Crystal & Symmetry & Functional & Result \\
\hline
LuSc2Se6 & P-3m1 & r²SCAN+rVV10 & lowest of the three principal plasma energies 0.32 eV; second-highest principal plasma energy divided by the highest 1; planar-surface α_s 70 %; visible light transmission (VLT) at 200 nm film thickness 0.00 %; plasmonic FOM (−Re ε/Im ε) at 555 nm 0.00; R at 555 nm 29 % \\
MoFeSr2O6 & I4/m & r2SCAN & lowest of the three principal plasma energies 2.85 eV; second-highest principal plasma energy divided by the highest 0.98; planar-surface α_s 73 %; visible light transmission (VLT) at 200 nm film thickness 37 %; plasmonic FOM (−Re ε/Im ε) at 555 nm 0.00; R at 555 nm 14 % \\
Sr4La5C18 & P4/mmm & r2SCAN & lowest of the three principal plasma energies 3.19 eV; second-highest principal plasma energy divided by the highest 0.69; planar-surface α_s 45 %; visible light transmission (VLT) at 10 nm film thickness 91 %; plasmonic FOM (−Re ε/Im ε) at 633 nm 1.18; R at 633 nm 45 % \\
Mg2CuSe6 & P21/c & r²SCAN+rVV10 & lowest of the three principal plasma energies 1.70 eV; second-highest principal plasma energy divided by the highest 0.85; planar-surface α_s 73 %; visible light transmission (VLT) at 200 nm film thickness 2 %; plasmonic FOM (−Re ε/Im ε) at 555 nm 0.00; R at 555 nm 29 % \\